Calculated properties

HI on the bare molybdenum (110) surface, molecular adsorption, coverage 0.89 nm⁻² / r2SCAN+rVV10 (remark: this method missed its lab check; at best metastable, as a reacted form is lower in r2SCAN+rVV10) / adsorption energy (negative if bound): -1.01 eV
polar o-phase (Pca21) Hf0.5Zr0.5O2 containing uncompensated O vacancies at a site concentration of 3.12%, cell and ions relaxed to zero stress, single Hf16Zr16O62 SQS cell, single-domain state, 1 along the long axis, 3 along P measured from the fluorite phase / r²SCAN (remark: not checked against measurements) / piezoelectric constant d33: -3.1 pm/V / piezoelectric constant d31: -2.6 pm/V / piezoelectric constant d32: -2.1 pm/V / piezoelectric constant d15: -2.8 pm/V / piezoelectric constant d24: 7.4 pm/V / piezoelectric constant d33,f of a clamped film (along c): -4.62 pm/V
layer of adsorbed CH3C on Si/Ti-terminated C54-phase TiSi2(131) (lattice parameters a < b < c), slab cell with a surface area of 1.11 nm² / optB88-vdW//rev-vdW-DF2 (remark: not checked against measurements; a forced packing, past saturation) / mean formation energy per adsorbate (10.9 per nm², against CH4(g) and H2(g)): 2.28 eV
ZrN (Fm-3m, no. 225), neutral nitrogen vacancy (VN) / PBEsol on r2SCAN geometries (remark: not checked against measurements) / formation energy (against N2): 3.40 eV